DFT-r2SCAN predicts that W solute at the fcc Ir Σ5 (001) twist boundary (dopant on Ir site, 1.35 dopant atoms/nm²) has a nearest-neighbour W–Ir spacing (minimum) of 2.63 angstrom, a Q_Bader of solute W of 1.38 e and a segregation-induced normal expansion of the grain boundary, relative to the undecorated boundary of 0.00 angstrom.